Formula, Symmetry, Case, Method, Remark, Result
C, "Fd-3m, cubic", "titanium on a lattice site, neutral charge state", hybrid DFT (HSE06), "from a small supercell, whose images affect the defect strongly", Ti–C distance to the 3 nearest C neighbors 1.78 Å; radial force constant kr between Ti and each of its 3 nearest C neighbours 34.3 eV/Å²; 4th shortest Ti–C interatomic distance 2.06 Å; Ti–C stretching force constant for the 4th nearest C atom 12.9 eV/Å²
TaN, "Fm-3m, cubic", "H randomly substituted for N, concentration 24% on the nitrogen sublattice, 12.0 per 100 sites overall, frozen ions, orientationally averaged", PBEsol + Kubo-Greenwood, not checked against measurements; the perfect host distorts too; part may come from the host's own distortion, residual (zero-temperature) resistivity 132 uOhm cm; specific residual resistivity of the defects ρ0/c 11 μΩ cm per % of sites
orthorhombic Hf0.5Zr0.5O2(100) on amorphous SiO2, -, "O vacancy (charge 0; 5.7 Å into the orthorhombic Hf0.5Zr0.5O2 from the interface; nearest its centre are Hf at 2.0 Å, Zr at 2.1 Å and Hf at 2.1 Å) in a stack", PBEsol on HSE06 geometries, atoms' shifts narrowly missed their lab check; one small model of the interface; the alloy is an ordered stand-in, "initial-state Hf 4f binding energy shift due to the defect, for a single atom 2.0 Å from the defect centre 0.17 eV; initial-state Zr 3d binding energy shift due to the defect, for a single atom 2.1 Å from the defect centre -0.25 eV; initial-state Hf 4f binding energy shift due to the defect, for a single atom 2.1 Å from the defect centre -0.16 eV; initial-state O 1s binding energy shift due to the defect, for a single atom 2.5 Å from the defect centre 0.14 eV; defect-induced initial-state O 1s binding-energy shift for one atom 2.7 Å from the defect center (lower-valued of 2 site types at that distance) 0.06 eV; defect-induced O 1s XPS binding energy shift in the initial-state approximation for the one atom of the higher-valued of 2 types located 2.7 Å from the center of the defect 0.14 eV"
a vacancy of O at the 180° domain wall on (100) in polar orthorhombic (Pca21) Hf0.5Zr0.5O2, -, "with the tetragonal pattern kept and the polar layers in register, cations ordered in planes that alternate along c, charge +2, defect at (0.25, 0.75, 0.25) of the non-polar parent's cell, 3-fold O site, one defect per 51 Å² of wall", r2SCAN on r2SCAN+rVV10 geometries, "not checked against measurements; the defect changes its form as the wall passes; a layer can be half reversed, so the wall's places are only nominal; the periodic cell distorts the wall's potential step; the wall slides freely from some places; the fixed cell favours places midway through a step; uncorrected for its images' field, which can attract the wall", Eb to the domain wall (positive if attractive) 0.750 eV
AlRu, "Pm-3m, cubic", "freestanding 0.75 nm thick membrane with (100) surface orientation, made, 5-atomic-layer slab, Al termination on both surfaces, ordered N overlayer adsorbed on the upper one at a coverage of 5.6 atoms/nm²", DFT (r2SCAN), the adsorbed layer is unstable against desorbing as molecules, "optimized spacing between layers 1 and 2, counted from the top surface 1.535 Å; optimized spacing between layers 2 and 3, counted from the top surface 1.493 Å; optimized spacing between layers 3 and 4, counted from the top surface 1.560 Å"
(001)-oriented ferroelectric PbTiO3 film (P4mm) sandwiched between short-circuited TiN(001) electrodes, -, "17 cation planes thick, ending in PbO, rock-salt TiN strained to fit the film, abrupt single-domain model, planes counted from the interface that the polarization points away from", r2SCAN+rVV10, not checked against measurements; the electrode is strained by up to 8.1%, PDOS of cation plane 13 at the Fermi level 0.0048 per eV per cation; PDOS of cation plane 14 at the Fermi level 0.32 per eV per cation; PDOS of cation plane 15 at the Fermi level 0.033 per eV per cation; PDOS of cation plane 16 at the Fermi level 0.56 per eV per cation; PDOS of cation plane 17 at the Fermi level 0.37 per eV per cation
w-Al0.67Sc0.33N:B with B at 8.33% of cation sites, -, "fully relaxed, single Al28Sc16B4N48 SQS", DFT (r2SCAN), not checked against measurements, a 3.247 Å; c-axis lattice constant 4.942 Å
bimolecular gas-phase exchange CuCl + SiH2I2 → CuI + SiH2ClI, -, -, CCSD(T)//ωB97X-D3(BJ), not checked against measurements, ΔH of reaction at 298 K -53.8 kJ/mol